Calculated properties

formula  symmetry  system  theory  remark  result
MgZrSn  P4/nmm, #129  -  r2SCAN  -  formation energy -0.37 eV/atom
CdAt2  P-3m1, #164  two-dimensional (2D) nanosheet, 1L  PBEsol  -  IP 5.79 eV
HfZrZn4  -  (100) film, about 8 Å thick ({11-20} on the underlying hexagonal axes), with Cd for the outermost Zn  PBEsol  -  average nearest-neighbor distance ⟨dNN⟩ 2.653 angstrom; vertical height h between the lowest and highest atoms 7.530 angstrom; distance from a substituent to the closest unsubstituted atom of the slab 2.913 angstrom
CaNiPN  P4/nmm, #129  (100) slab, film thickness 10.9 Å  LDA  -  work function φ 3.47 eV
Mg4Zn3  P6_3/m, #176  (0001) slab, film thickness 4.6 Å  optB88-vdW  -  work function φ 3.39 eV
HgGaSbTe  R3m, #160  (11-20) slab, film thickness 6.6 Å  r2SCAN+D3(BJ)  -  IP 5.04 eV
Ag9Cu  Pmmm, #47  (110) slab, film thickness 6.9 Å  r2SCAN+D3(BJ)-ATM  doubtful: it includes the strain energy of another functional's geometry  surface formation energy 1.14 J m-2
BaTeI  Immm, #71  -  HSE06  -  formation energy -1.75 eV/atom